Q: What does r2SCAN meta-GGA give for Ti4Nb3Al (P4/mmm)?
A: The ħω_p is 3.29 eV, the RMS Fermi velocity is 2.67 ×10⁵ m/s, the λ × ρ0 is 13.4 ×10⁻¹⁶ Ω m², the smallest principal plasma frequency is 3.26 eV, the highest plasma frequency ωp in any direction is 3.37 eV and the figure of merit ρλ along the optimal transport axis is 12.3 ×10⁻¹⁶ Ω m².

Q: What does r2SCAN meta-GGA give for TiTaB₄ (P6/mmm, no. 191)?
A: The ħω_p is 7.12 eV, the RMS Fermi velocity is 8.71 ×10⁵ m/s, the λ × ρ0 is 8.61 ×10⁻¹⁶ Ω m², the smallest principal plasma frequency is 7.11 eV, the highest plasma frequency ωp in any direction is 7.16 eV and the figure of merit ρλ along the optimal transport axis is 8.55 ×10⁻¹⁶ Ω m².

Task: estimate the r2SCAN meta-GGA result for Ta₅As₄ (I4/m, no. 87).
Answer: ħω_p 2.64 eV, RMS Fermi velocity 4.08 ×10⁵ m/s, λ × ρ0 30.4 ×10⁻¹⁶ Ω m², smallest principal plasma frequency 2.23 eV, highest plasma frequency ωp in any direction 3.32 eV and figure of merit ρλ along the optimal transport axis 19.6 ×10⁻¹⁶ Ω m²

Q: What does r2SCAN meta-GGA give for DyS₂ (dysprosium disulfide) (P4/nmm, no. 129)?
A: The ħω_p is 5.47 eV, the RMS Fermi velocity is 12.9 ×10⁵ m/s, the λ × ρ0 is 21.3 ×10⁻¹⁶ Ω m², the smallest principal plasma frequency is 0.28 eV, the highest plasma frequency ωp in any direction is 6.69 eV and the figure of merit ρλ along the optimal transport axis is 14.2 ×10⁻¹⁶ Ω m².

Task: estimate the r2SCAN meta-GGA result for Pd3Zn (P63/mmc).
Answer: ħω_p 4.86 eV, RMS Fermi velocity 3.24 ×10⁵ m/s, λ × ρ0 8.24 ×10⁻¹⁶ Ω m², smallest principal plasma frequency 4.22 eV, highest plasma frequency ωp in any direction 5.15 eV and figure of merit ρλ along the optimal transport axis 7.80 ×10⁻¹⁶ Ω m²

Task: estimate the r2SCAN meta-GGA result for YHf₄Zn₅ (P4/mmm, no. 123).
Answer: ħω_p 2.43 eV, RMS Fermi velocity 3.39 ×10⁵ m/s, λ × ρ0 31.1 ×10⁻¹⁶ Ω m², smallest principal plasma frequency 1.43 eV, highest plasma frequency ωp in any direction 2.80 eV and figure of merit ρλ along the optimal transport axis 23.4 ×10⁻¹⁶ Ω m²

Q: What does r2SCAN meta-GGA give for CrNb₂Te₄ (C2/m, no. 12)?
A: The ħω_p is 1.18 eV, the RMS Fermi velocity is 2.13 ×10⁵ m/s, the λ × ρ0 is 82.0 ×10⁻¹⁶ Ω m², the smallest principal plasma frequency is 0.86 eV, the highest plasma frequency ωp in any direction is 1.40 eV and the figure of merit ρλ along the optimal transport axis is 59.4 ×10⁻¹⁶ Ω m².

Q: What does r2SCAN meta-GGA give for Sr₃Zn₂In₄ (C2/m, no. 12)?
A: The ħω_p is 3.31 eV, the RMS Fermi velocity is 5.51 ×10⁵ m/s, the λ × ρ0 is 26.6 ×10⁻¹⁶ Ω m², the smallest principal plasma frequency is 2.78 eV, the highest plasma frequency ωp in any direction is 3.80 eV and the figure of merit ρλ along the optimal transport axis is 20.5 ×10⁻¹⁶ Ω m².

Q: What does r2SCAN meta-GGA give for Ho4PdGa12 (Im-3m)?
A: The ħω_p is 3.49 eV, the RMS Fermi velocity is 6.47 ×10⁵ m/s and the λ × ρ0 is 28.4 ×10⁻¹⁶ Ω m².

Task: estimate the r²SCAN+rVV10 result for InSn2Te3 (Immm).
Answer: ħω_p 3.59 eV, RMS Fermi velocity 6.33 ×10⁵ m/s, λ × ρ0 27.1 ×10⁻¹⁶ Ω m², smallest principal plasma frequency 3.29 eV, highest plasma frequency ωp in any direction 3.73 eV and figure of merit ρλ along the optimal transport axis 24.6 ×10⁻¹⁶ Ω m²

Q: What does r2SCAN meta-GGA give for Sc₄RuIn₃ (P4/mmm, no. 123)?
A: The ħω_p is 3.36 eV, the RMS Fermi velocity is 4.88 ×10⁵ m/s, the λ × ρ0 is 24.4 ×10⁻¹⁶ Ω m², the smallest principal plasma frequency is 2.90 eV, the highest plasma frequency ωp in any direction is 3.56 eV and the figure of merit ρλ along the optimal transport axis is 23.3 ×10⁻¹⁶ Ω m².

Q: What does r²SCAN+U+rVV10 give for Cs₂RbCr₂Br₇ (I4/mmm, no. 139)?
A: The ħω_p is 1.58 eV, the RMS Fermi velocity is 4.17 ×10⁵ m/s, the λ × ρ0 is 106 ×10⁻¹⁶ Ω m², the smallest principal plasma frequency is 0.18 eV, the highest plasma frequency ωp in any direction is 1.93 eV and the figure of merit ρλ along the optimal transport axis is 71.3 ×10⁻¹⁶ Ω m².